We ran ωB97M-V/C-PCM//B3LYP-D4 on the aqueous oxidation of the Si-Si bond of Si(SiH3)(OH)2-SiH3 (a cluster model of silicon) by H2O2 (4 further explicit waters, etchant at 1 mol/L, an alternative to the lowest path found, multistep oxidation) (remark: this method missed its lab check) and found that its Gibbs energy barrier at 25 °C (largest rise from the reactants or any minimum reached first) is 106.7 kJ/mol.
When Hf on In's site next to W on In's site in InGaZnO4 (P2/m) (with its cations ordered, on the In site with 6 O neighbours at a mean 2.19 Å and the In site with 6 O neighbours at a mean 2.19 Å, net spin 1 μB at charge +3 and 2 μB at charge +2, in a metastable form at charge +3) is calculated with DD-r2SCAN (remark: the pair isn't bound at some charges; such values missed their lab check), the vertical emission energy if radiative (electron capture at charge +3) is 0.37 eV, the vertical photoionization energy (electron release from charge +2) is 2.36 eV, the vertical emission energy if radiative (hole capture at charge +2) is 1.72 eV and the vertical photoionization energy (hole release from charge +3) is 3.71 eV.
When N-substituted o-Hf0.5Zr0.5O2 (Pca2₁, polar) with N on 3.12% of anion sites and compensating vacancies on 1.56% of O sites ((111) film at +2% biaxial strain, one quasi-random Hf16Zr16O61N2 cell, single domain, axis 1 the long one and 3 along the polarization as counted from fluorite) is calculated with r²SCAN (remark: not checked against measurements), the piezoelectric constant e33 is -1.22 C/m², the piezoelectric constant e31 is -2.77 C/m², the piezoelectric constant e32 is -1.84 C/m², the piezoelectric constant e15 is -0.49 C/m² and the piezoelectric constant e24 is 0.61 C/m².
When a freestanding (100) thin film (t = 0.74 nm) of Ni2Si (Pnma, #62) (18 atomic layers, both faces Ni-terminated and cut 0.63 Å above the next Ni layer, 300 K, current along [001]) is calculated with r²SCAN (remark: not checked against measurements), the ballistic conductance per width (Fermi level shifted by -0.2 eV) is 4.83 G₀/nm, the ballistic conductance per width (Fermi level shifted by -0.1 eV) is 5.13 G₀/nm, the ballistic conductance per width (Fermi level shifted by +0.1 eV) is 4.90 G₀/nm and the ballistic conductance per width (Fermi level shifted by +0.2 eV) is 4.89 G₀/nm.
When a Ga atom (bonded to 4 O at 1.84 to 1.87 Å) in amorphous Ga-Zn oxide (Ga:Zn = 2:1) (defect-free, quenched sample 5) is calculated with r2SCAN with semicore states (remark: such values missed their lab check; a learned potential made the glass), the quadrupole coupling C_Q of ⁷¹Ga is 11.9 MHz.
When H diffusion in bulk fcc Cu is calculated with RPBE (remark: the same calculation in r2SCAN missed its lab check), the migration barrier of the interstitial H is 0.31 eV.
We ran HSE on yttrium substituting for aluminum near the interface of amorphous Al2O3 on amorphous InGaZnO4 (0.5 Å into the amorphous InGaZnO4 from interface 2, at a site bonded to 4 O) (remark: one site in one model; shallow levels aren't counted; includes a wider rearrangement of the stack) and found that its stable charge across the gap of amorphous InGaZnO4 is 0.00 e.
When In on Si's site next to interstitial Co in diamond cubic Si (Fd-3m) (charge 0, spin 1, about C3v symmetry, nucleus: Si with 4 Si at 2.34 to 2.37 Å, 4.53 Å from the atom with the most spin, mean of 6 alike) is calculated with HSE (remark: the isotropic part lacks core polarization), the isotropic ²⁹Si hyperfine coupling a is -4.43 MHz and the axial ²⁹Si hyperfine coupling b (A∥ = a + 2b) is -0.44 MHz.
We ran RPBE//rev-vdW-DF2 on the reaction Rh(acac)(cod)* → Rh(cod)* + acac* on Rh(111) precovered with 10.2 Si per nm² (1.57 nm² cell, acac: acetylacetonate, cod: 1,5-cyclooctadiene) (remark: only an estimate, as no saddle converged) and found that its energy of the transition state relative to the gas-phase reactant is -1.09 eV.
When Be on Si's site next to O on C's site in 4H-SiC (P63mc) (in its lowest form at each charge) is calculated with HSE (remark: not checked against measurements), the change in formation energy at a hydrostatic volume change of -1.5% (charge 0) is -62 meV, the change in formation energy at a hydrostatic volume change of +1.5% (charge 0) is 54 meV, the change in formation energy at -2% biaxial strain in the (001) plane (charge 0) is -122 meV, the change in formation energy at +2% biaxial strain in the (001) plane (charge 0) is 30 meV, the change in formation energy at -1% strain under uniaxial stress along [100] in the most favourable orientation (charge 0) is -65 meV and the change in formation energy at +1% strain under uniaxial stress along [100] in the most favourable orientation (charge 0) is -15 meV.
When ZnO:P (P6₃mc) with [P] = 5.9×10²⁰ cm⁻³ (1.39% of Zn sites) (periodic array of neutral dopants, at the undoped r2SCAN lattice, site symmetry 3m, no spin-orbit coupling) is calculated with LAK on r2SCAN geometries (remark: the same calculation in HSE06 missed its lab check), the rise of the absorption edge (undoped host with as many electrons in rigid bands) is 1.615 eV, the optical effective mass (undoped host with as many electrons in rigid bands) is 0.520 m_e and the unscreened plasma energy (undoped host with as many electrons in rigid bands) is 2.16 eV.
When the band of the skeletal bend at CH bonded to two C and Ru (the lower in wavenumber of 2 such; 3 modes per cell) at the reacting site after the step Ru(EtCp)2 → C14H17Ru* + H* (Ru(EtCp)2 dissociates at a C-H bond of an ethyl's CH3) on adsorbate-free Ir(111) (1.0 nm² cell) is calculated with rev-vdW-DF2 (remark: such values missed their lab check in r2SCAN+rVV10; the product may have lower forms), the harmonic wavenumber (intensity-weighted mean) is 579 cm-1.
We ran r2SCAN with semicore states on an O atom (bonded to 4 Zn at 1.96 to 2.03 Å) (the higher in coupling of 2 such) in amorphous gallium zinc oxide with an atomic Ga:Zn ratio of 1:5 (defect-free, quenched sample 3) (remark: such values missed their lab check; a learned potential made the glass) and found that its quadrupole coupling C_Q of ¹⁷O is 2.70 MHz.
We ran ωB97X-D3(BJ) on gaseous WCl5(OSiMe3) (name: pentachloro(trimethylsiloxo)tungsten) and found that its Hirshfeld charge on the W atom is 0.64 e, its least positive Hirshfeld charge on one Cl atom is -0.14 e, its most positive Hirshfeld charge on one Cl atom is -0.12 e and its Hirshfeld charge on the trimethylsiloxo ligand is 0.04 e.
We ran r2SCAN+rVV10 on Sc/P co-substituted Pca2₁ Hf0.5Zr0.5O2 (Sc on 6.25% of cation sites, P on 6.25% of cation sites) (stress-free, one quasi-random Hf14Zr14Sc2P2O64 cell) and found that its mean Bader charge of Sc is 2.13 e, its mean Bader charge of Hf is 2.73 e, its mean Bader charge of Zr is 2.69 e, its mean Bader charge of P is 3.77 e and its mean Bader charge of O is -1.37 e.
We ran LAK on r2SCAN geometries on an In atom (with a share of the trapped electrons; neighbours O at 2.09, 2.15, 2.22 and 2.27 Å; nearest metal Zn at 2.61 Å; 2.78 Å from the defect) at interstitial H (charge -1; as a hydroxyl; nearest metals Zn at 2.3 Å, Zn at 2.5 Å, Zn at 2.5 Å, Zn at 2.5 Å and In at 2.8 Å) in amorphous In-Zn oxide (In:Zn = 1:5) (remark: such values missed their lab check, which had only other elements; a learned potential made the glass; it may ionize in a larger cell; metals trap two of the electrons, and in HSE06 such forms are almost never as stable as charge +1; includes a lasting rearrangement of the glass; the sign means little, as η is near 1) and found that its quadrupole coupling C_Q of ¹¹⁵In is -154 MHz and its field-gradient asymmetry η is 0.75.